At the HSE06 level, the Pd_Ge defect in BGO (Bi₄Ge₃O₁₂) (on 1 of 6 sublattice sites) (remark: doubtful: it includes the strain energy of another functional's geometry) shows a substitution energy E_sub of 7.18 eV. At the PBEsol+DMFT level, the Li_Ag defect (site 3 of 5) in PdAg₅Sn₂ (space group P3m1) (20% Li-doped) shows a max. long-lived d moment (PM state) of 0.010 μB and a largest equal-time local magnetic moment of any d shell of 0.639 μB. At the rev-vdW-DF2 level, a 2D form of GeI₂ (space group P6₃mc) (2L) shows a cleavage energy Ecl of 0.21 J m⁻². According to PBEsol, TiCrP8 (space group C2) has a formation energy from the elements of -0.42 eV per atom. At the r2SCAN level, LaPtInGa₂ (space group P4/nmm) shows a formation energy from the elements of -0.88 eV per atom. According to HSE06, a Mg₂Pt₃Pd₈(010) slab (space group P-1) (5.9 Å thick layer) (remark: doubtful: it includes the strain energy of another functional's geometry) has a γ_surf of 1.58 J m⁻². According to PBEsol+DMFT, Hf₈Co₄CuRh₃ (space group I4/mmm) has a max. long-lived d moment (PM state) of 0.502 μB, a largest equal-time local magnetic moment of any d shell of 1.498 μB and a quasi-particle mass in units of the bare band mass of 1.437. At the HSE06 level, the As_O defect in CdO (space group Fm-3m) (3.7% As-doped) shows a density of states within about 0.4 eV of the Fermi energy of 0.118 states/eV per atom. At the SCAN+rVV10 level, the (100) surface of Ti2NiAs (space group P21/m) (9.3 Å film) shows a density of states within about 0.2 eV of the Fermi energy of 0.876 states/eV per atom. At the LDA level, a Sc₃Zr₂Co₂(001) slab (space group C2/m) (22.3 Å thick layer) shows a vacuum work function of 2.84 eV. At the PBEsol level, the Ni_Mg⁰ defect (next to 3 Hf, 1 Mg and 12 Ni) in Mg₃HfNi₈ (space group Cm) (periodic cell with 36 atoms) shows a density of states within about 0.4 eV of the Fermi energy of 0.955 states/eV per atom. In experiments on undoped ZnTiO3 (R-3), the band gap is 3.1 eV. At the HSE06 level, the Se_Ti defect in ilmenite-type ZnTiO₃ (space group R-3) (on 1 of 8 sublattice sites) shows a calculated largest gap near EF of 3.884 eV and a calculated electronic gap between occupied and empty levels of 3.884 eV. According to rVV10, a 2D form of ZrSnS₄ (space group C2/m) (1 ML) has an electron effective mass m* of 0.76 mₑ. According to PBEsol+DMFT, the Va_Co⁰ defect in VCoPtPd (space group I-4m2) (periodic cell with 32 atoms) has a max. long-lived d moment (PM state) of 0.957 μB and a largest equal-time local magnetic moment of any d shell of 2.013 μB. According to HSE06, the Ag_Pt defect in Pt₂ZnGa₂ (space group P-3m1) (16.7% Ag-doped) has a density of states within about 0.4 eV of the Fermi energy of 0.215 states/eV per atom. According to LDA, an ordered Mg₀.₅Cd₀.₅S₀.₅Se₀.₅(11-20) slab (space group P3m1) (8.3 Å thick layer) has an electron affinity (EA) of 4.33 eV. According to r2SCAN, La4PS3 (space group I4/mmm) has a density of states within about 0.4 eV of the Fermi energy of 0.473 states/eV per atom, a GH of 45.91 GPa, a Young's modulus (Voigt–Reuss–Hill average) of 116.1 GPa, a C11 of 195.8 GPa, a C12 of 25.63 GPa and a C13 of 25.90 GPa. At the r2SCAN level, a rock-salt ScSe(110) slab (21.0 Å thick layer) shows a nearest-neighbor distance averaged over all atoms of 2.688 angstrom, a slab thickness d between the centres of the outermost atoms of 19.56 angstrom and a minimum nearest-neighbour distance of 2.569 angstrom. According to MACE-MPA-0 (machine-learned potential), Fe₂CoPtNi₂ (space group P4mm) (remark: without LO-TO splitting) has a highest-frequency Γ mode without LO–TO splitting of 231 1/cm. According to r2SCAN, the Cl_Se⁰ defect (site 3 of 3) in WSe₆ICl₆ (space group P-1) (vs. pure elements, 28 atoms/cell) (remark: doubtful: it includes the strain energy of another functional's geometry) has an energy of formation of -0.25 eV. At the r2SCAN level, HfNiAuAl (space group P-3m1) shows a V/N of 16.2 A^3/atom. At the r²SCAN+D3(BJ) level, a sheet of Hf2TiS5Se (space group Cm) (1 layer) shows a formation energy from the elements of -1.65 eV per atom. Experimentally, Zn3P2 (P42/nmc) has a band gap of 1.5 eV (300 K, direct). At the HSE06 level, alpha-Zn3P2 (space group P42/nmc) shows a calculated largest gap near EF of 1.198 eV and a calculated electronic gap between occupied and empty levels of 1.198 eV. At the HISS level, the Ge_In defect in SrLa₂InN (space group P2/m) (on 1 of 6 sublattice sites) shows a density of states within about 0.4 eV of the Fermi energy of 0.254 states/eV per atom.